the CrMo3N4 (10-10) surface in P-3m1, trigonal (7.4 Å thick) was studied in DFT (PBE) (remark: doubtful), where its surface energy σ equals 1.99 J/m².
the ordered KCl0.5Br0.5 (10-10) surface in R-3m, rhombohedral (5.1 Å thick) was studied in MACE-MPA-0 (machine-learned potential), where its surface energy σ equals 0.26 J/m².
Si3C in Imm2, orthorhombic was studied in revPBE, where its D(E) averaged from about 0.4 eV below to about 0.4 eV above E_F equals 0.121 states/eV per atom.
A Sb_Ge center (site 2 of 3) in ordered Ge1.5Si1.5N4 in Cc, monoclinic (on 1 of 6 sublattice sites) was studied in BLYP, where its total magnetization of the cell equals 0.999 μB and its max. atomic spin moment m_s equals 0.176 μB.
Hf2Ti3N5 in Immm was studied in PET-OMAD-S (machine-learned potential), where its enthalpy of formation equals -1.93 eV per atom.
Within DFT (PBE), TaW2NbC3 in Cm is found to have a cell volume per atom of 11.9 Å3/atom.
A neutral Va_Na center (4-fold site) in NaS2 in I-42d, tetragonal (calculated in a cell of 24 atoms) was studied in DFT (PBE), where its calculated largest energy gap near the Fermi level equals 1.801 eV and its calculated HOMO-LUMO energy gap ΔE_HL equals 0.000 eV.
Within DFT (PBE), PdPtSe2S2 in P21/c, monoclinic is found to have a directionally averaged hole effective mass (harmonic mean) of 0.647 m₀.
Within DFT (PBE), Ga2Al2As3Bi in Pm, monoclinic (remark: doubtful) is found to have a G_VRH of 32.63 GPa, an aggregate Young's modulus Y (VRH) of 81.63 GPa and a polycrystalline Poisson's ratio ν (Hill average) of 0.251.
AlGaO3 in Cm, monoclinic was studied in PBE+D3 (remark: doubtful: it includes the strain energy of another functional's geometry), where its enthalpy of formation equals -2.43 eV per atom.
Within DFT (PBEsol), NbTiSiGe in Cm, monoclinic is found to have a D(E) averaged from about 0.4 eV below to about 0.4 eV above E_F of 0.503 states/eV per atom.
A neutral Si-on-C antisite in Si2CGe in R3m (28-atom cell, from the pure elements) was studied in AM05 (remark: doubtful: it includes the strain energy of another functional's geometry), where its energy of formation equals -0.26 eV.